First-principles data

A neutral vacant O site (VO) (site 4 of 4) in TiHfSi2O8 (P3, no. 143) (36 atoms per supercell, pure elements as reference) was studied in SevenNet-0 (machine-learned potential), where its defect formation energy equals 5.60 eV.
Within r²SCAN+rVV10, neutral antisite Se on the Nb sublattice (SeNb) in Ni2NbTe2Se (P-1, no. 2) (36 atoms per supercell, pure elements as reference) is found to have a defect formation energy of 3.14 eV.
Neutral interstitial Ti (Ti_i) in Ti2ZrScP2 (I4mm, no. 107) (30 atoms per supercell, pure elements as reference) was studied in HSE06 (remark: doubtful: it includes the strain energy of another functional's geometry), where its defect formation energy equals 5.86 eV.
Within PBEsol, a neutral S interstitial in SrCaY4S8 (R3m) (28-atom cell, from the pure elements) is found to have a defect formation energy of 0.24 eV.
Within SevenNet-l3i5 (machine-learned potential), the neutral O interstitial (O_i) in Zn3Se2Te (P3m1, no. 156) (48 atoms per supercell, pure elements as reference) is found to have a defect formation energy of -0.19 eV.
Within PBEsol, a neutral Pt vacancy in Rh2Pt (P-3m1) (27-atom cell, Pt-rich) is found to have a defect formation energy of 1.48 eV.
A neutral Sr vacancy in SrCa6Mg2 (P4/mmm) (36-atom cell, from the pure elements) was studied in HSE06 (remark: doubtful: it includes the strain energy of another functional's geometry), where its defect formation energy equals 2.08 eV.
A neutral Cd vacancy (site 2 of 2) in Cd2HgZn2Te5 (Cm) (30-atom cell, from the pure elements) was studied in PET-OMat-S (machine-learned potential), where its defect formation energy equals 1.97 eV.
Within HSE06, a neutral P-on-Ca antisite in CaRh4P3 (P4/mmm) (32-atom cell, from the pure elements) (remark: doubtful: it includes the strain energy of another functional's geometry) is found to have a defect formation energy of 4.04 eV.
Within r2SCAN, a neutral vacant In site (VIn) in InRu3Sc4 (P4/mmm, no. 123) (32 atoms per supercell, pure elements as reference) is found to have a defect formation energy of 1.51 eV.
Within r²SCAN-L, the neutral C interstitial (C_i) in Rh5IrS8 (I-4m2, no. 119) (28 atoms per supercell, pure elements as reference) (remark: doubtful: it includes the strain energy of another functional's geometry) is found to have a defect formation energy of 2.70 eV.
Within HSE06, the neutral C interstitial (C_i) in AlIrMo4Nb2 (Pm, no. 6) (32 atoms per supercell, pure elements as reference) (remark: doubtful: it includes the strain energy of another functional's geometry) is found to have a defect formation energy of 0.82 eV.